Calculated properties

Compound  Symmetry  Case  Theory  Computed smallest valence-to-conduction band gap at the same k-point [eV]  observed
Al3Ga5Se5S3  #156  -0.75% uniaxial deformation along [1-100]  DFT (LDA)  1.333  -
hexagonal La2O3  -  +2% equibiaxial strain in (11-20), other strain components zero  PBE0@PBE  6.573  La2O3 (C-form, Ia-3): optical gap = 5.6 eV (film, onset of strong absorption, UV absorption edge)